Computed values

## cubic Cu (copper) (Fm-3m), brittle cleavage along a (100) sheet of Sb solutes occupying Cu lattice sites, 3.92 Sb per nm² or 1 per 4 primitive cells of the plane, neutral cell, cut between atomic planes 1.79 Å apart
r2SCAN results
remark: this method missed its lab check
change in the relaxed work of separation per Sb atom (its segregation energy from the crystal to the new surface, negative if it embrittles): -1.96 eV
relative change in the relaxed work of separation (from the pure crystal's): -35.3 %